{"compound": "niobium trialuminide", "space_group": "I4/mmm, No. 139", "system": "substitutional Hf impurity at the Al site, the lowest of the inequivalent sites", "method": "RPBE on r2SCAN geometries", "remark": "not checked against measurements", "solution energy of Hf relative to bulk Hf and bulk Al [eV]": 0.86}
{"compound": "antipolar Pbca phase of Hf0.5Zr0.5O2 with Sr substituted on 3.12% of the cation sites and 1.56% of the O sites vacant for charge compensation", "system": "clamped to the polar phase's (001) plane at -2% biaxial strain, in its own lowest orientation, one quasi-random Zr16Hf15SrO63 cell", "method": "r2SCAN+rVV10", "remark": "not checked against measurements", "film energy relative to the polar orthorhombic phase (Pca2_1) film [meV per formula unit]": -46.7}
{"compound": "AlH3(N(CH3)3) adsorbed on Al/Ir-terminated IrAl(110) precovered with 2.9 PF3 per nm²", "system": "1.02 nm² cell", "method": "RPBE//rev-vdW-DF2", "remark": "the same calculation in rev-vdW-DF2 missed its lab check on clean surfaces; a bond is so stretched that an adsorbate may be little more than its pieces; it may split as it lands", "adsorption energy E_ads (negative = bound) [eV]": -2.00, "ΔE_ads relative to the clean surface (positive = weaker adsorption) [eV]": 0.76}
{"compound": "amorphous In-Ga-Zn oxide (In:Ga:Zn = 5:1:6)", "system": "Zn atom (bonded to 3 O and 1 H; to 4 O without the defect; 1.74 Å from the defect) at an O vacancy holding two H (charge 0; as two H on metals; the missing O was bonded to 4 Zn; nearest metals Zn at 1.9 Å, Zn at 1.9 Å, Zn at 1.9 Å, Zn at 2.2 Å and Ga at 3.5 Å)", "method": "LAK on r2SCAN geometries", "remark": "such values missed their lab check; a learned potential made the glass", "⁶⁷Zn quadrupolar coupling constant C_Q [MHz]": -21.0}
{"compound": "aqueous Si-O scission with HF2⁻ as the etching species (SiF3-OSiH3 cluster for SiO2)", "system": "1 further explicit water, etchant at 1 mol/L, associative path", "method": "PBE0-D3(BJ)/SMD//B3LYP-D4", "remark": "this method missed its lab check; the change with temperature is unreliable; with so few waters the barrier may be far off", "log10(k_Eyring/s⁻¹) per bond at 80 °C with 1 mol/L etchant": 6.9}
{"compound": "a-InGaZnO (In:Ga:Zn = 1:3:2)", "system": "Ga atom (neighbours O at 1.86, 1.87 and 1.89 Å; H at 1.53 Å; nearest metal Zn at 2.86 Å; 1.53 Å from the defect) at an O vacancy holding one H (charge -1; as H on metal; the missing O was bonded to 2 Ga and 1 Zn; nearest metals Ga at 1.6 Å, Zn at 1.7 Å, Ga at 1.9 Å, Ga at 2.9 Å and Zn at 3.4 Å)", "method": "r2SCAN meta-GGA", "remark": "not checked against measurements; a learned potential made the glass; it may ionize in a larger cell; metals trap two of the electrons, and in HSE06 such forms are almost never as stable as charge +1; without the cell's charged background, about 0.2 eV higher per unit of positive charge; with the core hole its sign may differ", "initial-state Ga 1s core-level shift (CLS) from the mean Ga binding energy in the defect-free film [eV]": -0.07, "initial-state Ga 1s core-level shift (CLS) from the same atom's binding energy in the pristine structure [eV]": -0.27}
{"compound": "zinc-blende GeSi", "space_group": "F-43m", "system": "Ta on Ge's site", "method": "DD-RSH-CAM", "remark": "unreliable, as a larger cell changes the relaxation energy greatly", "Franck–Condon shift for electron capture at charge 0 [eV]": 0.10}
{"compound": "hexagonal lanthana", "system": "substitutional Be impurity at the La site", "method": "G0W0 from r2SCAN + r2SCAN relaxation energies", "remark": "r2SCAN misplaces the host's 4f levels; the host's gap may be too narrow; the carriers probably lie mostly on the host's atoms; a doubtful quasiparticle; not converged with the cell's size; not checked against measurements", "charge-state transition level (+2/+1) referenced to the VBM [eV]": 0.39}
{"compound": "amorphous Ga-Zn oxide (Ga:Zn = 5:1)", "system": "Ga atom (bonded to 5 O at 1.92 to 1.97 Å), defect-free, quenched sample 4", "method": "r2SCAN with semicore states", "remark": "such values missed their lab check; a learned potential made the glass", "⁷¹Ga quadrupole coupling C_Q (eQV_zz/h) [MHz]": 24.4}
{"compound": "a-InGaZnO (In:Ga:Zn = 1:4:1)", "system": "O atom (bonded to 3 Ga; 1.62 Å from the defect) at interstitial H (charge -1; as a hydroxyl; nearest metals Zn at 2.4 Å, Ga at 2.4 Å, Ga at 2.4 Å, Ga at 2.5 Å and Ga at 2.7 Å)", "method": "r2SCAN meta-GGA", "remark": "not checked against measurements; a learned potential made the glass; metals trap two of the electrons, and in HSE06 such forms are almost never as stable as charge +1; includes a lasting rearrangement of the glass; without the cell's charged background, about 0.2 eV higher per unit of positive charge; with the core hole its sign may differ", "initial-state O 1s core-level shift (CLS) from the mean O binding energy in the defect-free film [eV]": 0.59, "initial-state O 1s core-level shift (CLS) from the same atom's binding energy in the pristine structure [eV]": 0.29}
{"compound": "a-InGaZnO (In:Ga:Zn = 2:1:3)", "system": "Zn atom (bonded to 3 O; to 4 O without the defect; 2.57 Å from the defect) at an O vacancy holding two H (charge +2; as one H on metal and a hydroxyl; the missing O was bonded to 2 In and 2 Zn; nearest metals In at 2.1 Å, In at 2.2 Å, Zn at 2.6 Å, Zn at 3.1 Å and Zn at 3.2 Å)", "method": "r2SCAN meta-GGA", "remark": "not checked against measurements; a learned potential made the glass; without the cell's charged background, about 0.2 eV higher per unit of positive charge; with the core hole its sign may differ", "initial-state Zn 1s core-level shift (CLS) from the mean Zn binding energy in the defect-free film [eV]": 1.15, "initial-state Zn 1s core-level shift (CLS) from the same atom's binding energy in the pristine structure [eV]": 0.83}
{"compound": "a-InGaZnO (In:Ga:Zn = 2:1:2)", "system": "O atom (bonded to 2 In and 2 Zn; 3.66 Å from the defect) at interstitial H (charge -1; as a hydroxyl; nearest metals Zn at 2.4 Å, Zn at 2.5 Å, In at 2.7 Å, In at 2.9 Å and In at 3.0 Å)", "method": "r2SCAN meta-GGA", "remark": "such values missed their lab check; a learned potential made the glass; it may ionize in a larger cell; metals trap two of the electrons, and in HSE06 such forms are almost never as stable as charge +1; includes a lasting rearrangement of the glass", "¹⁷O quadrupole coupling constant (C_Q) [MHz]": 2.61, "electric field gradient asymmetry parameter": 0.83}
{"compound": "hydroxylated α-Al2O3(0001) surface bearing 15.3 bridging OH per nm²", "system": "reaction O-H* + Cu(hfac)(vtms) → O-Cu(vtms)* + Hhfac (first ligand exchange; vtms = vinyltrimethylsilane), 1.37 nm² cell", "method": "r2SCAN+rVV10", "outward dipole moment change Δμ per cell after the reaction step, relative to the surface before it, excluding any gas-phase product [e Å]": 0.00}
{"compound": "(101)-oriented alpha-cristobalite SiO2 with a silanol number of 4.9 OH/nm2 (all single silanols)", "system": "reaction O-SiH2I* + H2O2 → O-SiHI(OH)* + H2O (oxidant's insertion; following O-H* + SiH2I2 → O-SiH2I* + HI; the grafted Si is bonded to one O of the surface), 1.63 nm² cell", "method": "RPBE//r2SCAN+rVV10", "remark": "not checked against measurements; other bonds change too", "energy of reaction ΔEr (reactants and products both separated) [eV]": -4.34, "energy of reaction with all products still adsorbed, relative to the isolated reactants [eV]": -4.68, "E_des of the gas-phase product [eV]": 0.34}
{"compound": "the reaction Ta(NH3)Cp(CO)3* → Ta(NH3)Cp(CO)2* + CO* on N-terminated ε-TaN(10-11)", "method": "harmonic transition-state theory on rev-vdW-DF2", "remark": "this method missed its lab check on barriers; a bond is so stretched that an adsorbate may be little more than its pieces; a pose with a barely broken bond is lower; the barrier may be too low, as DFT didn't follow the whole path", "log10 kb (s⁻¹ per site, unit coverages) at 300 °C": -0.1}
{"compound": "the reaction SiH3CH3* → SiH2CH3* + H* on Si-terminated C54-TiSi2(111) precovered with 10.3 CH3 per nm²", "system": "1.36 nm² cell", "method": "harmonic transition-state theory on RPBE//rev-vdW-DF2", "remark": "the surface itself rearranges; the layer rearranges into a lower form than its reference; the layer has a lower arrangement that the search missed; the barrier may be too high, as the path starts above the reactants' lowest state; counts from the reactant's rearranged layer; may include a further rebuilding of the surface; the reactant is unbound in this method, so this means little", "log10 of the forward rate constant in s⁻¹ at 200 °C": -23.5, "log10 of the forward rate constant in s⁻¹ at 300 °C": -17.6, "log10 of the forward rate constant in s⁻¹ at 400 °C": -13.4}
{"compound": "gaseous ZnCl(OEt)", "system": "name: chloro(ethoxo)zinc", "method": "G0W0@ωB97X-D3(BJ)//ωB97X-D3(BJ)", "remark": "not checked against measurements", "IE of occupied level 8, numbered from the top with degenerate levels merged [eV]": 16.3, "IE of occupied level 9, numbered from the top with degenerate levels merged [eV]": 18.2, "IE of occupied level 10, numbered from the top with degenerate levels merged [eV]": 18.2, "IE of occupied level 11, numbered from the top with degenerate levels merged [eV]": 20.7, "IE of occupied level 12, numbered from the top with degenerate levels merged [eV]": 24.3, "IE of occupied level 13, numbered from the top with degenerate levels merged [eV]": 24.7}
{"compound": "Ge(110) covered with hydrogen except at the reacting site", "system": "band of the Ge-P stretch of PH2 bonded to Ge (one mode per cell) at the reacting site after the step PH3(g) → PH2* + H* (at two bonded surface atoms (bare Ge and bare Ge)), 1.4 nm² cell", "method": "r2SCAN+rVV10", "remark": "the product may have lower forms", "mean bond distance of the stretching bonds [Å]": 2.344, "Cartesian spring constant between the bonded atoms along the internuclear axis [eV/Å²]": 8.1}
{"compound": "gallium(III) nitride", "system": "interstitial H adjacent to a substitutional Ca impurity at the Ga site, in its lowest form at each charge", "method": "HSE06 hybrid DFT", "remark": "not checked against measurements", "relaxation volume of the defect with charge +1, electron chemical potential at the VBM [Å3]": 14.0, "charge-state +1 relaxation volume, Fermi level pinned to the conduction band edge [Å3]": 20.1, "dE_f/dε_∥ ((001) biaxial strain, tension positive, charge state +1, EF = E_VBM) [meV/%]": -309, "dE_f/dε for uniaxial stress ∥ [100] (ε > 0 in tension, q = +1, EF = E_VBM, min. over orientations) [meV/%]": -108, "strain coefficient of the formation energy (tension positive) for uniaxial loading along [100] with free lateral relaxation, most positive over orientations, charge +1, Fermi level at EV [meV/%]": -101}
{"compound": "3-layer stack of α-In2Se3-type Ga2Se3 (fourfold side down) in AbBcA BaAcB AbBcA stacking", "system": "sites lettered from the bottom, anions in capitals", "method": "r2SCAN+rVV10", "remark": "rough, as the gap is nearly or fully closed", "interlayer distance between the facing atomic planes of layers 1 and 2 from the bottom [Å]": 3.262, "interlayer distance between the facing atomic planes of layers 2 and 3 from the bottom [Å]": 3.257}
{"compound": "bare (110) face of GaAs", "system": "N atom (bonded to 2 C and Si; one of 2 alike) of intact adsorbed SiH(NMe2)3, coverage 0.74 per nm²", "method": "HSE06 ΔSCF on r2SCAN+rVV10 geometries", "remark": "not checked against measurements", "ΔBE(N 1s) vs. N bonded to 2 C and Si in SiH(NMe2)3(g) [eV]": 0.21}
{"compound": "fluorinated (-111) surface of monoclinic HfO2 with 18.3 fluorine atoms per square nanometer", "system": "one impact of a neutral 5 eV Cl atom, incident along the normal, aimed at a point 0.1 Å from the highest Hf atom, on a line that passes 0.54 Å from F 1.8 Å above the top and 0.10 Å from Hf at the top, slab at 0 K", "method": "r2SCAN molecular dynamics", "remark": "not checked against measurements; one trajectory, not a mean", "θf (scattered Cl, from normal) [deg]": 80, "scattering angle of reflected Cl relative to the incident direction [deg]": 100}
{"compound": "ligand redistribution TaF5(g) + Ga(CH3)3(g) → Ta(CH3)F4(g) + Ga(CH3)2F(g)", "method": "ωB97X-D3(BJ)", "internuclear separation of the reacting Ta–F bond in the first reactant [Å]": 1.85, "Mayer bond order of the reacting Ta-F bond in the first reactant": 1.07, "Ta Hirshfeld charge (first reactant) [e]": 1.04, "R_Ga–C (reacting bond in reactant 2) [Å]": 1.97, "Mayer bond order of the reacting Ga-C bond in the second reactant": 1.03, "Hirshfeld partial charge on the Ga atom of the second reactant [e]": 0.52}
{"compound": "Ti replacing Hf in the TiN(001) / a-HfO2 / TiN(001) stack", "system": "8.7 Å from the electrode's outer plane at interface 2, in the amorphous HfO2, at a site bonded to 6 O, 8.6×10¹³ per cm²", "method": "r2SCAN meta-GGA", "remark": "one site in one model; not checked against measurements", "defect formation energy with EF at the electrode Fermi level, relative to bulk hcp Ti and hcp Hf [eV]": 0.95}